Calculated properties

We ran r²SCAN+rVV10 on In7GdSe20 [P21] and found that its formation enthalpy is -0.54 eV atom⁻¹. We ran r2SCAN on a WYSbO6(001) slab [P2/c] and found that its E_surf is 0.54 J/m2. We ran the study of doping limits (r²SCAN, against HSE06's band edges) on AgBO2 [Cc] and found that its E_CBM − E_pin for n-type doping is 1.30 eV and its lowest Fermi level attainable by p-type doping, referenced to the VBM is -0.37 eV. We ran derived from HSE06, and from the study of self-trapping (r²SCAN+rVV10, with the carrier's self-interaction removed), with any spin-orbit correction on In2LiRbF6 [R3m] and found that its computed conduction band minimum relative to the small hole polaron level, with any spin-orbit correction to Eg is 1.37 eV. We ran r²SCAN+rVV10 on TiAlRbO4 [P63] and found that its formation enthalpy is -3.08 eV atom⁻¹. We ran r2SCAN on a RuLaSi2(150) slab [Cmcm] and found that its work function φ is 3.74 eV. We ran r2SCAN on Hf2CaLi2N4 [R-3m] and found that its formation enthalpy is -1.56 eV atom⁻¹. We ran r²SCAN+rVV10 on ZrIn4Se2S6 [R3m] and found that its K0 is 54 GPa. When an AlCuS2(210) slab [Pna21] is calculated with r²SCAN+rVV10 (remark: may be polar), the E_surf is 0.82 J/m2. When In31IrSb32 [C2] is calculated with r²SCAN+rVV10, the D_calc is 5.77 g cm⁻³, the energy above the convex hull of competing phases is 40 meV per atom, the cohesive energy (E_coh) is 2.97 eV atom⁻¹ and the density of states at the Fermi level is 0.11 per eV per atom. We ran HSEsol on GdAg15Al7B8O32H [P1] and found that its volume is 10.6 Å^3/atom. When Be3Cu29Ge4 [Cm] is calculated with r2SCAN, the G is 48 GPa and the Young's modulus E is 132 GPa. We ran r2SCAN on Nb3Pt3Au2 [P42/n] and found that its D_calc is 15.88 g cm⁻³, its energy above the convex hull of competing phases is 134 meV per atom, its cohesive energy (E_coh) is 5.80 eV atom⁻¹ and its density of states at the Fermi level is 0.68 per eV per atom. When CoGe2 [Fm-3m] is calculated with r2SCAN, the volume is 14.6 Å^3/atom. When the (001) surface of NiPd3 [P4/mmm] is calculated with r2SCAN, the E_surf is 1.68 J/m2. When an YDy3N4(0001) slab [P63/mmc] is calculated with r2SCAN (remark: 4f levels left out), the VBM depth below vacuum is 3.53 eV.